Q: What does DFT (r2SCAN) give for amorphous Ge29Sb11S60 (remark: a learned potential made the glass)?
A: The dielectric constant κ (static) is 11.3.